Task: estimate the HSE06 result for rhombohedral TcGaLaBaO6 in R3.
Answer: maximum local moment m_max 1.66 Bohr magnetons, saturation magnetization 0.14 T and FM stabilisation energy against the most favourable competing order -118 meV per magnetic atom

Q: What does r2SCAN+U give for triclinic NaTlRhMo2O15P3 in P1?
A: The average volume per atom is 13.0 Å3/atom.

Task: estimate the r²SCAN result for orthorhombic RuTlO4 in Imma.
Answer: formation enthalpy -0.84 eV/atom

Task: estimate the r²SCAN result for FrAu in Pm-3m.
Answer: bulk modulus B_0 14 GPa

Q: What does r2SCAN+U give for triclinic Mo5Fe3O12 in P1?
A: The magnetization M is 0.30 Bohr magnetons per atom.

Q: What does r²SCAN give for hexagonal FeF3 (iron(III) fluoride) in P6/mmm?
A: The magnetization M is 0.00 Bohr magnetons per atom.

Q: What does r²SCAN give for monoclinic Sb2TeO8 in P2_1/c (without spin polarization)?
A: The formation enthalpy is -1.24 eV/atom.

Task: estimate the r2SCAN+U+rVV10 result for orthorhombic TiAsO3 in Pmm2.
Answer: magnetization M 0.00 Bohr magnetons per atom